{"formula": "In₂GaAs₃(11-20) surface", "sg": "P3m1", "case": "8.6-Å-thick slab", "xc": "r2SCAN+D3(BJ)", "ionization potential [eV]": 5.20}